First-principles data

Crystal	Space group	Method	Result
Sr2Au2Bi3	C2/m	r²SCAN+rVV10	Fermi-level DOS including spin-orbit effects 0.28 per eV per atom
S$_{4}$SnSr$_{2}$	#14	r²SCAN+rVV10	valence-band hole effective mass at an angle of 6° to c 5.5 m0; hole effective mass along the b axis 7.2 m0; hole effective mass at 6° from the normal to the bc plane 30 m0
Au$_{9}$In$_{2}$Sr	#166	r2SCAN meta-GGA	reflectivity at 450 nm 58 %; reflectivity at 550 nm 56 %; reflectivity at 633 nm 59 %; reflectivity at 650 nm 62 %
Cr$_{2}$Li$_{6}$O$_{7}$	#2	r²SCAN+U	electric field gradient V$_{zz}$ at Cr -6.32 ×10²¹ V/m²; EFG asymmetry parameter η at the Cr site 0.32; Cr quadrupolar coupling magnitude 22.9 MHz; highest pure quadrupole resonance frequency of chromium 11.6 MHz